{"formula": "monoclinic ZrO2", "sg": "P21/c, #14", "case": "Y on the Zr site (Y_Zr), charge 0, spin 1/2, about C1 symmetry, nucleus: Zr with 7 O at 2.05 to 2.25 Å, 2.17 Å from the atom with the most spin", "xc": "PBEsol on HSE06 geometries", "remark": "a lower, rearranged state exists; the isotropic part is numerically unsure by about 3 MHz; the isotropic part lacks core polarization", "isotropic ⁹¹Zr HFCC [MHz]": 7.11}
{"formula": "HfZrO4", "sg": "Pc", "case": "Mg on Hf's site next to interstitial H, polar orthorhombic phase, Hf and Zr in alternate (001) planes, charge 0, spin 1/2, about C1 symmetry, nucleus: Zr with 7 O at 2.02 to 2.28 Å, 2.27 Å from the atom with the most spin", "xc": "HSE06", "remark": "this charge is never the stable one; the isotropic part is numerically unsure by about 3 MHz; the isotropic part lacks core polarization", "isotropic ⁹¹Zr HFCC [MHz]": 8.72}
{"formula": "zircon (ZrSiO4)", "case": "oxygen–silicon divacancy (V_O–V_Si), charge -1, spin 1/2, about C1 symmetry, nucleus: Zr with 8 O at 2.00 to 2.40 Å, 2.15 Å from the atom with the most spin", "xc": "HSE06", "remark": "this charge is never the stable one; the isotropic part is numerically unsure by about 3 MHz; the isotropic part lacks core polarization", "isotropic ⁹¹Zr HFCC [MHz]": -3.33}